DFT results

compound & symmetry & case & method & remark & result \\
\hline
CaC4O4 & I41/amd & ε_[100] = +1.6%, uniaxial & PBEsol & - & strain energy per atom 0.894 meV atom⁻¹; σ_uniaxial (tensile > 0) 1.526 GPa \\
Mo3Co3Al2 & R32 & - & EAM (force field) & - & lowest optical phonon frequency at Γ (imaginary shown as negative) 87.89 cm^-1 \\
Ag2CuAsO4 & P1 & - & WC & doubtful: it includes the strain energy of another functional's geometry & ΔE_f -0.6 eV/atom \\
Hf3Ir2PdGaAl2 & Amm2 & - & MS-PBEl & - & N(E) within ~0.2 eV of E_F 0.425 states/eV per atom \\